First-principles data

Compound	Symmetry	System	Method	Remark	Result
m-HfO2	-	Ba at the Hf position next to an O vacancy defect, oxygen site having 3 hafnium neighbours, mean distance 2.08 Å, excess of spin-up over spin-down worth 0 μB at charge -2 and 1 μB at charge -3	DD-r²SCAN	a lower electronic state was found; the host also self-traps holes; such values missed their lab check	emission width at 0 K (hole capture at charge -3) 0.49 eV
3C-SiC	F-43m	Ag on Si's site, net spin 2 μB at charge +1 and 3 μB at charge 0	HISS	such values missed their lab check	emission width at 0 K (electron capture at charge +1) 0.32 eV